Computed values

Q: What does r²SCAN give for Li3Y3TiS8 [R-3m]?
A: The hole mass (in the ab plane) is 2.3 m_e and the hole mass (along c) is 0.52 m_e.